Compound, Symmetry, System, Theory, Electron affinity [eV]
lithium azide (LiN3), C2/m, "(010) surface, 6.6 Å film", DFT (PBEsol), 2.0